Task: estimate the transition-state theory with Eckart tunneling on PBE0-D3(BJ)//ωB97X-D3(BJ) result for the gas-phase protolysis W(OH)Cl5 + H2O → W(OH)2Cl4 + HCl (remark: the same calculation in ωB97M-V missed its lab check on rates).
Answer: log₁₀[k∞(100 °C)/(cm³ molec⁻¹ s⁻¹)] -23.5, log₁₀[k∞(200 °C)/(cm³ molec⁻¹ s⁻¹)] -21.5, log₁₀[k∞(300 °C)/(cm³ molec⁻¹ s⁻¹)] -20.2 and log₁₀[k∞(400 °C)/(cm³ molec⁻¹ s⁻¹)] -19.2

Q: What does transition-state theory with Eckart tunneling on PBE0-D3(BJ)//ωB97X-D3(BJ) give for the gas-phase abstraction reaction of SiH(CH3)3 with CF3 to give SiH(CH2)(CH3)2 and CHF3?
A: The log₁₀[k∞(100 °C)/(cm³ molec⁻¹ s⁻¹)] is -16.8, the log₁₀[k∞(200 °C)/(cm³ molec⁻¹ s⁻¹)] is -16.3, the log₁₀[k∞(300 °C)/(cm³ molec⁻¹ s⁻¹)] is -15.9 and the log₁₀[k∞(400 °C)/(cm³ molec⁻¹ s⁻¹)] is -15.6.

Q: What does transition-state theory with Eckart tunneling on r2SCAN-D4//ωB97X-D3(BJ) give for the gas-phase conversion of Ta(NH2)2Cl3 to Ta(NH2)3Cl2 via protonolysis by NH3 with release of HCl (remark: the same calculation in ωB97M-V missed its lab check on rates)?
A: The log₁₀[k∞(100 °C)/(cm³ molec⁻¹ s⁻¹)] is -18.3, the log₁₀[k∞(200 °C)/(cm³ molec⁻¹ s⁻¹)] is -17.0, the log₁₀[k∞(300 °C)/(cm³ molec⁻¹ s⁻¹)] is -16.3 and the log₁₀[k∞(400 °C)/(cm³ molec⁻¹ s⁻¹)] is -15.9.